Simulation summary

α-cristobalite SiO2(101) surface with 4.9 single silanols/nm², etch step (*O)SnF3 + HCl(g) → *OH + SnClF3(g) (HCl breaking the last Sn-O back bond; once the site has reacted with 2 HF; Sn in place of the reacting Si atom; the site also has a dative bond to *OH), simulation box with 1.63 nm² in-plane area by rev-vdW-DF2//r²SCAN+rVV10 (remark: r2SCAN+rVV10 missed its lab check on barriers; the products lie above the transition state; the saddle covers only part of the step) → activation energy from the adsorbed state 0.71 eV, TS energy relative to isolated reactants 0.30 eV, overall activation energy (maximum energy rise from any state to any later state, desorption included) 0.95 eV